First-principles data

GaAl2Sb3 (P3m1); PET-OMat-S (machine-learned potential); formation energy per atom -0.14 eV per atom
ScPt2Ag (P4/mmm); HSE06 hybrid DFT (remark: doubtful: it includes the strain energy of another functional's geometry); formation energy per atom -0.94 eV per atom
PbCd2SnS4 (Pmmm); r2SCAN meta-GGA; formation energy per atom -0.57 eV per atom
Nb3C4 (Immm); DFT (PBEsol); formation energy per atom 0.22 eV per atom
NbCoCu4 (F-43m); DFT (PBEsol); formation energy per atom 0.08 eV per atom
Li2TaBiO6 (R3); DFT (PBEsol); formation energy per atom -2.03 eV per atom
HfTi2Se6 (C2/m); vdW-DF-cx (remark: doubtful: it includes the strain energy of another functional's geometry); formation energy per atom -1.25 eV per atom
SrHg5P4 (P-3m1); TPSS (remark: doubtful: it includes the strain energy of another functional's geometry); formation energy per atom 0.01 eV per atom
HfTiRhAu3 (P4mm); DFT (PBEsol); formation energy per atom -0.63 eV per atom
AgCuAlInTe4 (I-4); MACE-MPA-0 (machine-learned potential); formation energy per atom -0.34 eV per atom
SnBi4S7 (P-3m1); r2SCAN+rVV10; formation energy per atom -0.47 eV per atom
NbReSTe3 (P3m1); r2SCAN+rVV10; formation energy per atom -0.27 eV per atom
MgBe3S3Se (Pmm2); mBEEF; formation energy per atom -1.18 eV per atom
VHg (R-3m); r2SCAN meta-GGA (remark: not the ground state; doubtful: it relaxed to a cell whose proportions differ from the given one's by over 8%); formation energy per atom 0.34 eV per atom
Mo2CrRuN4 (P-3m1), P-3m1-ordered, unlike-pair fraction 9%; r2SCAN meta-GGA; formation energy per atom -0.14 eV per atom
MgGe6 (Cmcm); HSE06 hybrid DFT (remark: doubtful: it relaxed to a cell whose proportions differ from the given one's by over 8%); formation energy per atom 0.17 eV per atom